When LiBaSr2Mg2CuP4 (P3) is calculated with the study of doping limits (r2SCAN, against HSE06's band edges), the p-type doping limit relative to the valence band maximum is -0.09 eV and the n-type doping limit below the conduction band minimum is 0.64 eV.